{"compound": "gaseous RuClBr3", "system": "name: tribromochlororuthenium", "method": "binary-encounter-Bethe (BEB) theory on G0W0 levels//ωB97X-D3(BJ)", "remark": "not checked against measurements", "total EI cross section (10 eV) [Å²]": 0.139, "total EI cross section (12 eV) [Å²]": 1.06, "total EI cross section (15 eV) [Å²]": 4.43, "total EI cross section (20 eV) [Å²]": 9.87, "total EI cross section (30 eV) [Å²]": 16.4, "total EI cross section (50 eV) [Å²]": 21.0}